First-principles data

GGA-PBEsol run on Rh self-diffusion along the coincidence interface of Rh(111) with bcc Ta(110), surface cell ratio 6:5, misorientation 19.5°, Ta strain ε1 = -0.4%, ε2 = -2.4% (remark: the same calculation in r2SCAN missed its lab check; an idealized interface; metastable, as the host can rebuild around the defect; the defect probably lies lower away from the interface) finished: migration barrier of the Rh self-interstitial (along [-101]) = 0.70 eV, migration barrier of the Rh self-interstitial (along [1-21]) = 0.70 eV
GGA-PBEsol run on Rh self-diffusion along the Σ5 (001) twist grain boundary in fcc Rh (remark: the same calculation in r2SCAN missed its lab check; may depend on the cell's width) finished: migration barrier of the Rh self-interstitial (along [310]) = 0.50 eV, migration barrier of the Rh self-interstitial (along [-130]) = 0.50 eV